Simulation summary

Q: What does r²SCAN, of the electrons alone, at long wavelengths give for scandium aluminate (space group R3c, rhombohedral)?
A: The index of refraction is 1.976 and the birefringence is 0.058.

Task: estimate the r²SCAN, of the electrons alone result for cadmium hafnate (space group R$\bar{3}$, rhombohedral).
Answer: index of refraction 2.071 and birefringence 0.082